1. orthorhombic In1 Sr6 Zn1 [Cmmm]: HSE06 D(E) averaged from about 0.2 eV below to about 0.2 eV above EF 0.580 states/eV per atom
2. rhombohedral Co1 F6 Ga1 [R-3], uniaxial [0001] strain of +0.75%: GGA-PBEsol D(E) averaged from about 0.2 eV below to about 0.2 eV above EF 0.766 states/eV per atom, electron spin polarization in an energy window around EF -100 %, largest local spin magnetic moment μ_spin 3.111 Bohr magnetons, energy difference ΔE with respect to the unstrained lattice 0.223 meV per atom, uniaxial normal stress (compression negative) 0.648 GPa
3. tetragonal Cu2 Ni1 Sn1 [P4/mmm], -4.5% uniaxial deformation along [110], cell otherwise fixed: GGA-PBEsol D(E) averaged from about 0.2 eV below to about 0.2 eV above EF 0.407 states/eV per atom, avg. Fermi velocity vF 7.443 10⁵ m/s, energy difference ΔE with respect to the unstrained lattice 24.83 meV per atom, uniaxial normal stress (compression negative) -14.75 GPa
4. Ni3In [P63/mmc], at 12 GPa: GGA-PBEsol D(E) averaged from about 0.2 eV below to about 0.2 eV above EF 1.128 states/eV per atom, electron spin polarization in an energy window around EF -31.88 %, largest local spin magnetic moment μ_spin 0.147 Bohr magnetons
5. Cr2Ru3Al [P4/mmm]: WC D(E) averaged from about 0.2 eV below to about 0.2 eV above EF 0.918 states/eV per atom, electron spin polarization in an energy window around EF 63.42 %, largest local spin magnetic moment μ_spin 1.395 Bohr magnetons, E_MAE (easy axis > 0) 0.023 meV per atom, E_MCA/V (easy axis positive) 0.284 MJ/m³, orbital moment m_orb of the most strongly magnetic element 0.019 Bohr magnetons
6. orthorhombic As2 Bi3 Ga3 In2 [Imm2]: r2SCAN+rVV10 D(E) averaged from about 0.2 eV below to about 0.2 eV above EF 0.069 states/eV per atom
7. monoclinic B1 C1 Sc6 [P2/m]: OFR2 D(E) averaged from about 0.2 eV below to about 0.2 eV above EF 1.155 states/eV per atom
8. monoclinic C3 Nb2 Ta2 Ti2 [C2/m], uniaxial [100] strain of +0.75%: r²SCAN D(E) averaged from about 0.2 eV below to about 0.2 eV above EF 0.526 states/eV per atom, energy difference ΔE with respect to the unstrained lattice 0.283 meV per atom, uniaxial normal stress (compression negative) 0.993 GPa
9. L12 TiPd3, +2.4% equibiaxial strain in (111): r²SCAN (remark: doubtful: the average over energy may be far from the value at the Fermi level itself, and can even change the other way) D(E) averaged from about 0.2 eV below to about 0.2 eV above EF 0.570 states/eV per atom, avg. Fermi velocity vF 2.170 10⁵ m/s
10. MoPd [Pm-3m]: optB88-vdW D(E) averaged from about 0.2 eV below to about 0.2 eV above EF 1.736 states/eV per atom, avg. Fermi velocity vF 3.375 10⁵ m/s
11. L12 Ni3Sn: r²SCAN D(E) averaged from about 0.2 eV below to about 0.2 eV above EF 0.678 states/eV per atom, avg. Fermi velocity vF 1.501 10⁵ m/s, Voigt–Reuss–Hill shear modulus 86.83 GPa, VRH Young's modulus 225.4 GPa, c11 269.0 GPa, c12 144.8 GPa
12. tetragonal Eu1 O6 Sr1 Ti2 [I-42m], -0.75% equibiaxial strain in (001): GGA-PBEsol D(E) averaged from about 0.2 eV below to about 0.2 eV above EF 1.051 states/eV per atom, electron spin polarization in an energy window around EF 86.72 %, largest local spin magnetic moment μ_spin 6.425 Bohr magnetons, energy difference ΔE with respect to the unstrained lattice 1.504 meV per atom, avg. in-plane stress (+ = tension) -2.511 GPa
13. trigonal S1 Se3 Ta1 V1 [P3m1]: r2SCAN+rVV10 D(E) averaged from about 0.2 eV below to about 0.2 eV above EF 0.541 states/eV per atom, electron spin polarization in an energy window around EF 45.76 %, largest local spin magnetic moment μ_spin 1.381 Bohr magnetons
14. Cr6N [P-31m]: r²SCAN D(E) averaged from about 0.2 eV below to about 0.2 eV above EF 1.050 states/eV per atom
15. tetragonal Co2 Ni1 Pd1 Pt2 [P4mm], -1.5% equibiaxial strain in (001): AM05 D(E) averaged from about 0.2 eV below to about 0.2 eV above EF 1.069 states/eV per atom, electron spin polarization in an energy window around EF -59.26 %, largest local spin magnetic moment μ_spin 1.851 Bohr magnetons
16. trigonal Ag1 O6 Os1 Ta1 [P312], +1% equibiaxial strain in (0001): OFR2 D(E) averaged from about 0.2 eV below to about 0.2 eV above EF 0.349 states/eV per atom, electron spin polarization in an energy window around EF 64.77 %, largest local spin magnetic moment μ_spin 1.364 Bohr magnetons
17. tetragonal Cu2 Ga2 La1 [P4/nmm], lattice fixed to that of LaRh2Ga2: GGA-PBEsol D(E) averaged from about 0.2 eV below to about 0.2 eV above EF 0.656 states/eV per atom
18. monoclinic Al1 Au1 La1 [C2/m]: HSEsol D(E) averaged from about 0.2 eV below to about 0.2 eV above EF 0.460 states/eV per atom, Voigt–Reuss–Hill shear modulus 23.09 GPa, VRH Young's modulus 61.76 GPa, Hill-averaged Poisson ratio 0.338, isotropic aggregate VP 3.394 km/s, speed of sound (shear waves, polycrystal) 1.681 km/s
19. tetragonal Au1 Rh1 [I4_1/amd], lattice fixed to that of RhNi: r²SCAN D(E) averaged from about 0.2 eV below to about 0.2 eV above EF 1.310 states/eV per atom, avg. Fermi velocity vF 3.293 10⁵ m/s
20. TiMoInC [P63mc]: r²SCAN D(E) averaged from about 0.2 eV below to about 0.2 eV above EF 0.395 states/eV per atom
21. hexagonal Ge1 Pd2 [P6_3/mmc]: GGA-PBEsol D(E) averaged from about 0.2 eV below to about 0.2 eV above EF 0.521 states/eV per atom
22. Ca2Ir4ZnSi3 [P-4m2]: HSE06 D(E) averaged from about 0.2 eV below to about 0.2 eV above EF 0.248 states/eV per atom, Voigt–Reuss–Hill shear modulus 59.63 GPa, VRH Young's modulus 159.4 GPa, c11 247.3 GPa, c12 109.0 GPa, c13 129.4 GPa
23. orthorhombic Cu1 Fe2 Zr3 [Cmmm]: LDA D(E) averaged from about 0.2 eV below to about 0.2 eV above EF 0.737 states/eV per atom
24. tetragonal Co3 Rh2 [I4/mmm], at a pressure of 6 GPa: LDA D(E) averaged from about 0.2 eV below to about 0.2 eV above EF 1.388 states/eV per atom, electron spin polarization in an energy window around EF -13.65 %, largest local spin magnetic moment μ_spin 1.540 Bohr magnetons
25. orthorhombic Ag1 In3 Ni1 Rh1 [Amm2]: BEEF-vdW D(E) averaged from about 0.2 eV below to about 0.2 eV above EF 0.475 states/eV per atom
26. tetragonal Co1 Pt4 [I4/mmm], +1.6% equibiaxial strain in (001): LDA D(E) averaged from about 0.2 eV below to about 0.2 eV above EF 1.432 states/eV per atom, electron spin polarization in an energy window around EF -7.52 %, largest local spin magnetic moment μ_spin 1.901 Bohr magnetons, avg. in-plane stress (+ = tension) 5.391 GPa
27. Nb2Ta4Mo3 [P-3m1]: r2SCAN+rVV10 D(E) averaged from about 0.2 eV below to about 0.2 eV above EF 0.883 states/eV per atom
28. rhombohedral Ca6 Sr1 [R-3]: r²SCAN D(E) averaged from about 0.2 eV below to about 0.2 eV above EF 1.419 states/eV per atom
29. FeCoNi [P3m1], on the lattice of RuCoNi: v2-sregTM D(E) averaged from about 0.2 eV below to about 0.2 eV above EF 1.071 states/eV per atom, electron spin polarization in an energy window around EF -71.50 %, largest local spin magnetic moment μ_spin 2.693 Bohr magnetons
30. tetragonal Co5 Cr1 [P4/mmm]: LDA D(E) averaged from about 0.2 eV below to about 0.2 eV above EF 1.450 states/eV per atom, electron spin polarization in an energy window around EF -24.04 %, largest local spin magnetic moment μ_spin 1.503 Bohr magnetons
31. B20 MnSi [P213], at 5 GPa: v2-sregTM D(E) averaged from about 0.2 eV below to about 0.2 eV above EF 0.462 states/eV per atom, electron spin polarization in an energy window around EF -74.13 %, largest local spin magnetic moment μ_spin 1.054 Bohr magnetons [measured: MnSi (B20, P213) at ambient pressure: ordered moment 0.4 μB (for Mn, approximate, helical ordered state)]
32. orthorhombic Ge2 Ir1 Y1 [Cmcm], lattice fixed to that of YCoGe2: GGA-PBEsol D(E) averaged from about 0.2 eV below to about 0.2 eV above EF 0.417 states/eV per atom